Calculated properties

Formula; Space group; Case; Theory; Remark; Result
Cd1 Hg1 S1 Se1(11-20); P3m1; 8.5 Å thin film; PBEsol; -; surface energy γ 0.24 J m⁻²
Mo2 S1 Se1 Te2; -; neutral vacancy on the molybdenum sublattice (next to 1 S, 2 Se and 3 Te) in a sheet, 36-atom simulation cell, with respect to the elemental phases; r2SCAN; -; formation energy 4.83 eV
Cd1 N2 Si1(0 1 0); Pna21; 13.3 Å thin film; HSE06; -; computed direct band gap 2.992 eV
Cu1 Ge2 Sr1 Zn1(1 0 0); P4/nmm; 4.3 Å thin film; r2SCAN; -; "⟨d_NN⟩ 2.591 angstrom; distance between the top and bottom atomic planes of the slab 2.718 angstrom; minimum nearest-neighbour distance 2.420 angstrom"
germanium; P-3m1; vanadium on a lattice site, 1/36 substitution; B3LYP; doubtful: the run may have ended in a false, metastable or unconverged electronic or spin state; "net μ_spin per cell 5 μ_B; maximum spin magnetic moment on a single atom 2.395 μ_B"
Au1 Pd2; I4/mmm; neutral vacancy on the palladium sublattice, supercell of 27 atoms; r2SCAN+SOC; -; near-Fermi-level density of states (DOS, window half-width ≈ 0.4 eV) 1.119 states/eV per atom
copper(I) tetracyanoborate; P-43m; selenium dopant on a copper site, 1/4 substitution; PBEsol; -; "a-axis lattice constant 5.476 angstrom; average of the 4 shortest interatomic distances from the doping site 2.467 angstrom; volumetric strain based on volume per atom 5.935 %"
Ga1 Mg1 Zn1(0 0 1); C2/m; 14.8 Å thin film; PBEsol; -; near-Fermi-level density of states (DOS, window half-width ≈ 0.2 eV) 0.306 states/eV per atom
Bi3 Sb1 Te6(0 1 0); P21/m; 8.6 Å thin film; BEEF-vdW; doubtful: it includes the strain energy of another functional's geometry; surface energy γ 0.24 J m⁻²
K1 Rb1 S1(1 0 0); Pnma; 12.2 Å thin film; r2SCAN; -; computed direct band gap 2.055 eV
Al2 As2 In3 N3; Cm; neutral vacancy on the aluminum sublattice (3-fold site), 30-atom simulation cell, with respect to the elemental phases; PET-MAD-S 1.6 (machine-learned potential); -; formation energy 4.56 eV
Au1 Nb1 V1; Cmmm; -; optB88-vdW; -; near-Fermi-level density of states (DOS, window half-width ≈ 0.4 eV) 0.790 states/eV per atom
Cu1 Ga1 Zr4; I422; -; r2SCAN; -; "a-axis lattice constant 6.893 angstrom; unit cell dimension c 4.955 angstrom"
Nb1 S3 Se1 W1; -; antimony dopant on a selenium site in a sheet, 1/6 substitution; r2SCAN+SOC; doubtful; vacuum work function 5.91 eV
Cd1 Ge1 K2 Se4; -; thin film exposing the (100) face, thickness: approx. 8 Å, indexing: ordered cell; HSE06; -; computed E_gap 2.47 eV
Ni3 Rh4 Sn1; I4/mmm; -; r2SCAN; doubtful; magnetization M 0.61 μ_B/atom
Ag3 Pd4; -; thin film exposing the (101) face, thickness ≈ 8 Å, indexed as {771} in the underlying cubic cell; r2SCAN; -; near-Fermi-level density of states (DOS, window half-width ≈ 0.2 eV) 0.793 states/eV per atom
Cs4CaF5; I4/m; -; HSE06; doubtful: it includes the strain energy of another functional's geometry; formation energy -2.82 eV atom⁻¹
Ni2 V1 Zn1(1 1 0); P4/mmm; 5.4 Å thin film; HSE06; -; near-Fermi-level density of states (DOS, window half-width ≈ 0.2 eV) 0.480 states/eV per atom
scheelite-type ScVO4; I41/a; (001) surface, 7.9 Å film; HSE06; -; VBM depth below vacuum 8.90 eV
Fe4Pd4Ni; I4/mmm; (100) surface, 8.0 Å film; r2SCAN; -; "near-Fermi-level density of states (DOS, window half-width ≈ 0.2 eV) 0.791 states/eV per atom; DOS spin polarization near E_F -68.91 %; maximum spin magnetic moment on a single atom 3.131 μ_B"
Cr1 Ga1 Se3; Cmc21; ultrathin sheet, 2 layers thick; SOGGA; -; electron affinity (EA) 4.89 eV
Sr2ZnNAs; P21/m; (010) surface, 8.0 Å film; r2SCAN; -; electron affinity (EA) 2.50 eV
gallium selenide; P-6m2; sodium dopant on a gallium site (site 1 of 2), 1/16 substitution; optB88-vdW; doubtful: it includes the strain energy of another functional's geometry; substitutional energy 0.61 eV
P2 Sr1 Zn2; P-3m1; indium dopant on a zinc site, 1/12 substitution; AM05; doubtful: it includes the strain energy of another functional's geometry; substitutional energy 1.03 eV
chalcopyrite copper aluminum ditelluride; -; beryllium dopant on an aluminum site, 1/8 substitution; HSE06; doubtful: it includes the strain energy of another functional's geometry; substitutional energy 1.21 eV
HfPo; P63/mmc; (11-20) surface, 5.6 Å film; r2SCAN; -; near-Fermi-level density of states (DOS, window half-width ≈ 0.4 eV) 0.639 states/eV per atom
chalcopyrite CuBSe2; I-42d; Fe substituting for Cu, 1 in 8; r2SCAN; -; substitutional energy 0.78 eV
Au1 Hf2 Ni2; P4/mbm; -; PET-OMat-S (machine-learned potential); -; cell volume per atom 16.1 Å³ per atom
Al1 Si1 Te1; R-3m; ultrathin sheet, 2 layers thick; r2SCAN+rVV10; -; electron band mass 0.73 mₑ
Cd5S3SeTe; Imm2; (010) surface, 8.5 Å film; r2SCAN; -; computed direct band gap 1.421 eV
Ag1 Cu19; P-1; nickel dopant on a copper site (site 9 of 10), 1/38 substitution; BLYP; doubtful: it includes the strain energy of another functional's geometry; substitutional energy 0.05 eV